DFT results

TiN(100) (clean surface), bis(ethylcyclopentadienyl)ruthenium adsorbed on a full inhibitor layer of thiophene (bound by thiophene → C4H3S* + ½ H2; 3.9 per nm²), less one molecule per cell,, 1.78 nm² surface unit cell
functional: r2SCAN+rVV10
shortest distance from the molecule's C to the surface's Ti: 2.93 Å
height of the precursor's Ru above the undisturbed layer's top heavy atom: 0.2 Å
net Bader charge of the adsorbed molecule: -0.02 e

pristine W(110), O atom (bonded to 3 W of the surface) of reacted acetic acid (split into C2H4O (on W) and O (on W)), surface coverage 0.88 nm⁻²
functional: r2SCAN on r2SCAN+rVV10 geometries
remark: other products may be lower
Bader charge of O (ground state): -1.15 e
Bader charge of O (with the core hole, counting its charge): -0.78 e
adsorbate's gain of Bader electrons with the core hole (which overstates the charge transfer): 0.67

bare Ru(0001) surface, band of the symmetric Ru-O stretch of O bonded to three Ru (one mode per cell) at the reacting site after the step MoO2Cl2 → MoOCl2* + O*, 1.0 nm² supercell
functional: rev-vdW-DF2
remark: such values missed their lab check in r2SCAN+rVV10; the product may have lower forms
harmonic wavenumber: 515 cm-1

reaction of [Ru(OH)₄(H₂O)₂] with NH₃ in water to give [Ru(NH₃)(OH)₄(H₂O)] and H₂O
functional: LC-ωPBE-D3(BJ)/SMD//B3LYP-D4 with no outer waters
remark: not checked against measurements, and ωB97M-V/SMD's mean absolute error on binding constants is 8.1 log units
log10 of the equilibrium constant at 25 °C: 9.1

iron impurity occupying the titanium site at a head-to-tail 90° domain wall parallel to (101) in the tetragonal phase of PbTiO₃, defect charge -1, position (0.5, 0.5, 0.5) in the cell of the nonpolar reference structure, wall area per defect 89 Å²
functional: PBEsol on r2SCAN+rVV10 geometries
remark: not checked against measurements; the periodic cell distorts the wall's potential step; uncorrected for its images' field, which can attract the wall; a lower bound
highest overall climb for the wall to pass the defect (easier direction): 0.086 eV
highest overall climb for the wall to pass the defect (harder direction): 0.100 eV

Cl diffusion into the Si-terminated NiSi₂(111) surface, starting at the energetically preferred surface site and ending at the preferred site in the first 2.58 Å below the surface, 2.0 Cl atoms/nm²
functional: BEEF-vdW on rescaled rev-vdW-DF2 geometries
remark: not checked against measurements; a lower route may have been missed; the saddle leads to a state with a displaced host atom
overall barrier (without zero-point energy): 5.94 eV

interstitial H in a non-crystalline In-Ga-Zn mixed oxide (In:Ga:Zn = 1:3:6 by moles of metal), simulation cell of 154 atoms, sample ID 8
functional: r2SCAN + transition-state theory
remark: a learned potential made the glass; not checked against measurements
ratio of the proton's diffusivity to the deuteron's (at 100 °C): 1.5
ratio of the proton's diffusivity to the deuteron's (at 200 °C): 1.4
ratio of the proton's diffusivity to the deuteron's (at 300 °C): 1.4
ratio of the proton's diffusivity to the deuteron's (at 400 °C): 1.3

interstitial Cl in amorphous In-Ga oxide (In:Ga = 3:1), at a site where it rests at charge -1 as a chloride ion, with Cl bonded to In at 2.54 Å, In at 2.60 Å, Ga at 2.61 Å, In at 2.91 Å, In at 2.96 Å, Fermi level at the conduction band minimum, against ½Cl2
functional: DD-PBE0
remark: a learned potential made the glass; not checked against measurements; one site in one model
formation energy (charge -1): -0.28 eV

GaN, phosphorus at the nitrogen position (PN), lowest-energy configuration for each charge state
functional: HSE
remark: not checked against measurements
lowest principal value of the elastic dipole (positive if it expands the crystal) (charge +1, Fermi level at the valence band top): 13.9 eV
middle principal value of the elastic dipole (positive if it expands the crystal) (charge +1, Fermi level at the valence band top): 19.6 eV
highest principal value of the elastic dipole (positive if it expands the crystal) (charge +1, Fermi level at the valence band top): 20.8 eV

the reaction MoHCp(CO)3(g) + 5 NH3(g) → Mo(s) + 5 HCN(g) + 3 CO(g) + 8 H2(g)
functional: optB88-vdW//rev-vdW-DF2
remark: this method missed its lab check, putting depositions too far uphill
electronic reaction energy: 12.33 eV
reaction free energy with each gas at 1 bar (200 °C): 3.89 eV
reaction free energy with each gas at 1 bar (300 °C): 2.53 eV
reaction free energy with each gas at 1 bar (400 °C): 1.15 eV

gaseous SiEtF, name: ethylfluorosilicon
functional: ωB97M-V//ωB97X-D3(BJ)
Si 3p share of the orbital emptied by vertical ionization: 37 %
C 2p share of the orbital emptied by vertical ionization: 23 %
Si 3s share of the orbital emptied by vertical ionization: 23 %
F 2p share of the orbital emptied by vertical ionization: 6 %
H 1s share of the orbital emptied by vertical ionization: 6 %
share of the orbital emptied by vertical ionization that lies outside the free atoms' occupied shells: 4 %

wurtzite Al0.75Sc0.25N with Mg on 18.8% of the cation sites and compensating vacancies on 6.25% of the N sites, stress-free, one quasi-random Al27Sc12Mg9N45 cell
functional: r²SCAN
remark: not checked against measurements
lattice constant a: 3.333 Å
lattice constant c: 4.850 Å

amorphous In-Ga-Zn oxide (In:Ga:Zn = 4:2:3), O atom (bonded to 2 In, 1 Ga and 1 Zn; 2.60 Å from the defect) at interstitial H (charge -1; as H on metal; nearest metals In at 1.8 Å, Zn at 1.8 Å, Ga at 2.8 Å, In at 2.9 Å and Zn at 3.0 Å)
functional: HSE06 on r2SCAN geometries
remark: such values missed their lab check; a learned potential made the glass; usually not the lowest form at this charge
quadrupole coupling C_Q of ¹⁷O: 2.59 MHz

MgO, platinum at the magnesium position (PtMg), lowest-energy configuration for each charge state
functional: DD-r2SCAN
remark: the supercell may bias an open shell's anisotropy; not checked against measurements
slope of the formation energy with tensile biaxial strain in the (001) plane (charge +1, Fermi level at the valence band top, minimum over orientations): -124 meV/%
slope of the formation energy with tensile biaxial strain in the (001) plane (charge +1, Fermi level at the valence band top, maximum over orientations): 13 meV/%
slope of the formation energy with tensile strain under uniaxial stress along [110] (charge +1, Fermi level at the valence band top, minimum over orientations): -58 meV/%
slope of the formation energy with tensile strain under uniaxial stress along [110] (charge +1, Fermi level at the valence band top, maximum over orientations): 6 meV/%

low-density amorphous InGaZnO₄ (5.24 g/cm³), O atom (bonded to 1 In and 2 Ga; 3.85 Å from the defect) at an O vacancy holding one H (charge +1; as H on metal; the missing O was bonded to 2 Ga and 2 Zn; nearest metals Ga at 1.8 Å, Ga at 1.9 Å, Zn at 2.6 Å, Zn at 3.3 Å and Zn at 3.6 Å)
functional: HSE06 on r2SCAN geometries
remark: such values missed their lab check; a learned potential made the glass
quadrupole coupling C_Q of ¹⁷O: 5.31 MHz

dissociation of adsorbed SiH₃I into SiH₂I* and H* on Si-terminated TaSi₂(101̄2)
functional: r2SCAN+rVV10//rev-vdW-DF2
remark: the same calculation in rev-vdW-DF2 missed its lab check; it probably has a faster way to split; the saddle is mainly another motion than the bond's breaking
activation barrier from the adsorbed reactant: 0.10 eV
energy of the transition state relative to the gas-phase reactant: -0.33 eV

ZrO₂ in the tetragonal P42/nmc phase with 6.25% germanium substitution on the cation sublattice, σ = 0, single SQS configuration, Zr₃₀Ge₂O₆₄
functional: HSE
remark: not checked against measurements
shortest edge of the pseudocubic cell: 5.066 Å
middle edge of the pseudocubic cell: 5.066 Å
longest edge of the pseudocubic cell: 5.211 Å

aqueous cleavage of the Sn-O bond of Sn(OH)3-OZn(OH)(H2O)2 (a cluster model of an oxide of In, Ga, Zn or Sn, such as IGZO or ITO) by H3PO4, with 3 extra explicit water molecules and 1 M etchant, route where the new group first attaches to the metal
functional: r2SCAN-D4/SMD//B3LYP-D4
remark: this method missed its lab check; the change with temperature is unreliable; the metal has fewer neighbors than in many solids, so may react far more easily than its film; the metal may hold too few waters; ωB97M-V's barriers on metals are below measured ones; forms with a further bridge, which can be much lower, were left out
log10 of the Eyring rate per bond in s⁻¹ (80 °C, 1 mol/L of etchant): 3.7
log10 of the Eyring rate per bond in s⁻¹ (160 °C, 1 mol/L of etchant): 5.1

post-reaction complex of the ligand exchange ReF₆ + Al(CH₃)₃ → Re(CH₃)F₅ + Al(CH₃)₂F in the gas phase, total electron spin 1/2
functional: ωB97M-V//ωB97X-D3(BJ)
remark: not checked against measurements; strong spin-orbit coupling is left out
enthalpy at 298 K relative to the separated reactants: -212.0 kJ/mol

loss of one H atom from adsorbed CH₃CH to the Al/Ir-terminated IrAl(110) surface, leaving CH₂CH* and H*
functional: rev-vdW-DF2
remark: this method missed its lab check
activation barrier from the adsorbed reactant: 0.55 eV

Ir(111) with 8.8 F/nm² on the terrace, etch step *IrF3 + *F → IrF4(g) (the Ir is an adatom, and takes F from the terrace), surface unit cell of 1.02 nm²
functional: RPBE//r2SCAN+rVV10
remark: not checked against measurements; the open-shell product is less sure
reaction energy (to the separated products): 1.15 eV
desorption energy of the gaseous product: 0.41 eV
desorption energy of the gaseous product (from its lowest adsorbed form found): 0.49 eV

amorphous SiO2 with 4.1 OH per nm², reaction [C4H7O2]* + Ru(EtCp)2 → EtCp* + [C4H7O2]Ru(EtCp) (Ru(EtCp)2 = bis(ethylcyclopentadienyl)ruthenium) at a full inhibitor layer of butanoic acid (bound by nPrCOOH + OH* → C4H7O2* + H2O; 3.4 per nm²), 1.45 nm² cell
functional: ωB97M-V//r2SCAN+rVV10
remark: not checked against measurements; a higher saddle may lie on the way; from a constrained structure, not a true saddle; one patch of a glass that a learned potential made; the slab has a lower form
transition-state energy (relative to the separated reactants): 3.23 eV
activation barrier (from the adsorbed state): 4.23 eV

reactant-side complex on the gas-phase pathway from Al(CH₃)₃ + Si(NH₂)(OSiH₃)₃ to Al(NHSi(OSiH₃)₃)(CH₃)₂ + CH₄, singlet; second reactant: a molecular model of an amino group on oxide; surface modeled: silicon oxynitride
functional: PBE0-D3(BJ)//ωB97X-D3(BJ)
remark: not checked against measurements
enthalpy at 298 K relative to the separated reactants: -91.7 kJ/mol

SiO2 on Si(001) (model 4), Si dangling bond (backed by three Si, a centre of the Pb family) near the interface, 1.3 Å into the Si from interface 1, Fermi level at the VBM of Si, against H2 molecules
functional: HSE
remark: one site in one model; not checked against measurements
formation energy from the H-passivated site (charge +1): 1.32 eV
formation energy from the H-passivated site (charge 0): 1.16 eV
formation energy from the H-passivated site (charge -1): 2.15 eV